DFT results

crystal & space group & theory & remark & net spin moment [μ_B/atom] \\
\hline
Ca₃La₂Ge₅ & Cmcm, No. 63 & DFT (r2SCAN) & - & 0.00 \\
Na₃SrBi₄OSe₇ & P1, No. 1 & r²SCAN+rVV10 & - & 0.00 \\
PrClF₂ & Pnma, No. 62 & r²SCAN+rVV10 & 4f moments left out & 0.00 \\
NaV6S8 & P2 & DFT (r2SCAN) & - & 0.00 \\
lanthanum monosilicide & Cmcm, No. 63 & DFT (r2SCAN) & - & 0.00 \\
NaScTe & I4/mmm & DFT (PBEsol) & the magnetic order is undecided & 0.00 \\
WOs₂C₂ & P6₃/mmc, No. 194 & DFT (r2SCAN) & - & 0.00 \\
Ca₂Al₂Ge₂Te & P6₃/mmc, No. 194 & DFT (r2SCAN) & - & 0.00 \\
V6CN & Pnn2 & DFT (r2SCAN) & - & 0.00 \\
Rh₅Cd₂SiB₂ & Pmmm, No. 47 & DFT (r2SCAN) & - & 0.00 \\
NbRhPd₂ & I4/mmm, No. 139 & DFT (r2SCAN) & - & 0.00 \\
CsReSiN₄ & P3̄m1, No. 164 & r²SCAN+rVV10 & - & 0.00 \\
BaSrLaInO₅ & Pnma, No. 62 & DFT (r2SCAN) & - & 0.00 \\
titanic chloride & P2₁/c, No. 14 & r²SCAN+U & - & 0.00 \\
(CO₂)₃(BCl₃) & R3, No. 146 & r²SCAN+rVV10 & - & 0.00 \\
Ni₁₅CuSb₄ & P4/mmm, No. 123 & DFT (r2SCAN) & the magnetic order is undecided & 0.06 \\
Hf₉Ta₇N₂₄ & R3, No. 146 & DFT (r2SCAN) & - & 0.00 \\
Ir₆Sn₅B₂ & P6̄2m, No. 189 & DFT (r2SCAN) & - & 0.00 \\
SrLaGa₃O₇ & Cmm2, No. 35 & DFT (r2SCAN) & - & 0.00 \\
ZnRuF₇ & Imma, No. 74 & DFT (r2SCAN) & - & 0.00 \\
Li₇MgBi & P3m1, No. 156 & r²SCAN+rVV10 & - & 0.00 \\
barium tetratitanate & Pmmn, No. 59 & DFT (r2SCAN) & - & 0.00 \\
Mg₄Bi₃ & P3̄m1, No. 164 & r²SCAN+rVV10 & - & 0.00 \\
silver sulfide bromide & Cmcm, No. 63 & r²SCANh & - & 0.00 \\
Bi₂Th₂O₇ & Fd3̄m, No. 227 & DFT (r2SCAN) & - & 0.00 \\
pyrochlore Pb₂Rh₂O₇ & - & SCAN & - & 0.00 \\
Ag₂BeGeS₄ & I4̄, No. 82 & hybrid DFT (HSE06) & - & 0.00 \\
ErCuO2 & P63/mmc & DFT (r2SCAN) & 4f moments left out & 0.00 \\
copper(I) hexafluorophosphate & R3̄, No. 148 & DFT (r2SCAN) & - & 0.00 \\
Cs3Hf12N16 & R32 & r²SCAN+rVV10 & - & 0.00 \\
Tl₂ScGaSe₄ & P2/m, No. 10 & DFT (r2SCAN) & - & 0.00 \\
Ce₁₅Cu₂O₃₂ & I4/mmm, No. 139 & r²SCAN+U & the magnetic order is undecided & 0.00 \\